crystal, symmetry, case, functional, result
rhombohedral KBa₂SrTi₂Ta₂O₁₂, "R-3m, no. 166", -, r2SCAN, average volume per atom 12.9 Å3/atom
MnAl3Sb3Se, R3m, -, HSE06, largest atom-resolved magnetic moment 4.48 Bohr magnetons; volume magnetization μ0M 0.00 T; E(lowest non-FM order) − E(FM) -22.1 meV per magnetic atom
Hf4Ti2RhIr5Bi2Sb4, P-4m2, -, r2SCAN, shear elastic modulus 66 GPa; modulus of elasticity 175 GPa
Y3Zn2Al2Ge4As, R3m, (0001) surface, r2SCAN, surface energy per unit area 0.93 J/m2